DFT results

[HSE06] tetragonal InAlSb2 in P-4m2, neutral antimony-on-aluminum antisite, 32-atom cell, from the pure elements (remark: doubtful: it includes the strain energy of another functional's geometry): energy of formation = 1.9 eV
[MVS] trigonal VHfTaC3 in P3m1, neutral tantalum-on-vanadium antisite, 24-atom cell: DOS within ~0.4 eV of EF = 0.291 states/eV per atom
[r²SCAN+D3(BJ)] monoclinic HfTa2TiSe8 in Cm, freestanding sheet, 1 layer: calculated electronic band gap = 0.0 eV
[rev-vdW-DF2] tetragonal V2Ir3Zn in P4/mmm, copper dopant on a zinc site, 1 in 4: DOS within ~0.4 eV of EF = 0.890 states/eV per atom
[r²SCAN] trigonal CsRbPtC2 (11-20) surface in P3m1, 11.0 Å film: electron affinity = 0.8 eV
[mBEEF] rhombohedral Ga2Al3N4P in R3m, neutral aluminum vacancy defect (site 2 of 3), 30-atom cell: DOS within ~0.4 eV of EF = 0.062 states/eV per atom
[rev-vdW-DF2] tetragonal Sr4Au2N (100) surface in I4/mmm, 5.1 Å film: E_vac − EF = 2.6 eV
[rVV10] orthorhombic W2SSe3 in Imm2, neutral lithium interstitial, 24-atom cell, from the pure elements (remark: doubtful: the cells may differ in a second way, such as a distortion that only some of them made, so their differences needn't come from the stated change): energy of formation = -0.2 eV